Simulation summary

r2SCAN meta-GGA gives CuIn3 (Pm-3m) a formation energy per atom of 0.18 eV atom⁻¹.
SCAN gives Ca2MnBr6 (R-3) (remark: doubtful: it includes the strain energy of another functional's geometry) a formation energy per atom of -2.04 eV atom⁻¹.
r2SCAN meta-GGA gives PdNi3Si2 (P-6m2) a formation energy per atom of -0.38 eV atom⁻¹.
SevenNet-l3i5 (machine-learned potential) predicts that AsAuF6 (Fm-3m) has a formation energy per atom of -1.67 eV atom⁻¹.